DFT results

At the r²SCAN with a full core hole level, an O atom (neighbours Ga at 1.83 Å (which has 4 O), Zn at 2.02 Å (5 O), In at 2.06 Å (5 O)) in amorphous InGaZnO4 (defect-free, quenched sample 5, 1 eV broadening, energy scale calibrated to ZnO's measured peak) (remark: not checked against measurements; a learned potential made the glass) shows an O K-edge XANES peak height (absolute cross section, peak 1 of 3) of 0.76 Mb, an O K-edge XANES peak height (absolute cross section, 2nd of 3 peaks) of 0.82 Mb and an O K-edge NEXAFS cross section at the 3rd of 3 maxima of 0.92 Mb.
According to LAK with a full core hole on r²SCAN geometries, an O atom (neighbours Ga at 1.83 Å (which has 4 O), Ga at 1.89 Å (4 O), Zn at 2.01 Å (4 O)) in a-InGaZnO (In:Ga:Zn = 1:3:2) (pristine, quenched model 4, 1 eV broadening, energies calibrated against the measured ZnO peak) (remark: not checked against measurements; a learned potential made the glass) has a maximum cross section σ_max of the sole O K-edge absorption peak of 1.06 Mb.
At the LAK with a full core hole on r²SCAN geometries level, an O atom (neighbours Ga at 1.84 Å (which has 4 O), In at 2.18 Å (6 O), In at 2.20 Å (6 O), Zn at 2.21 Å (4 O)) in a-InGaZnO (In:Ga:Zn = 5:1:3) (pristine, quenched model 1, 1 eV broadening, energies calibrated against the measured ZnO peak) (remark: not checked against measurements; a learned potential made the glass) shows an O K-edge XANES peak height (absolute cross section, peak 1 of 2) of 1.30 Mb and an O K-edge XANES peak height (absolute cross section, 2nd of 2 peaks) of 0.67 Mb.
According to r²SCAN with a full core hole, an O atom (neighbours Zn at 1.93 Å (which has 4 O), Zn at 1.94 Å (4 O), Zn at 2.05 Å (4 O), In at 2.26 Å (5 O)) in amorphous indium-zinc oxide (1:3 In:Zn) (pristine, quenched model 1, 1 eV broadening, energies calibrated against the measured ZnO peak) (remark: not checked against measurements; a learned potential made the glass) has an O K-edge XANES peak height (absolute cross section, peak 1 of 3) of 1.07 Mb, an O K-edge XANES peak height (absolute cross section, 2nd of 3 peaks) of 0.95 Mb and an O K-edge NEXAFS cross section at the 3rd of 3 maxima of 0.56 Mb.
According to r²SCAN with a full core hole, an O atom (neighbours Ga at 1.92 Å (which has 5 O), In at 2.02 Å (5 O), In at 2.03 Å (6 O); 3.75 Å from the defect) at an O vacancy (charge 0; the missing O was bonded to 2 In, 1 Ga and 1 Zn; nearest metals Zn at 1.4 Å, In at 2.3 Å, In at 2.4 Å, Ga at 2.4 Å and Zn at 3.5 Å) in a-InGaZnO (In:Ga:Zn = 2:1:1) (spectral broadening 1 eV, measured ZnO peak used as the energy calibration standard) (remark: not checked against measurements; a learned potential made the glass; it may ionize in a larger cell) has an O K-edge XANES peak height (absolute cross section, peak 1 of 4) of 0.82 Mb, an O K-edge XANES peak height (absolute cross section, 2nd of 4 peaks) of 0.81 Mb, an O K-edge NEXAFS cross section at the 3rd of 4 maxima of 0.45 Mb and a σ_abs at the 4th of 4 O K-edge maxima of 0.41 Mb.
At the r²SCAN with a full core hole level, an O atom (neighbours In at 2.10 Å (which has 5 O), In at 2.10 Å (5 O), In at 2.19 Å (6 O)) in a-InGaZnO (In:Ga:Zn = 10:1:1) (pristine, quenched model 2, 1 eV broadening, energies calibrated against the measured ZnO peak) (remark: not checked against measurements; a learned potential made the glass) shows an O K-edge XANES peak height (absolute cross section, peak 1 of 4) of 0.84 Mb, an O K-edge XANES peak height (absolute cross section, 2nd of 4 peaks) of 0.78 Mb, an O K-edge NEXAFS cross section at the 3rd of 4 maxima of 0.93 Mb and a σ_abs at the 4th of 4 O K-edge maxima of 0.31 Mb.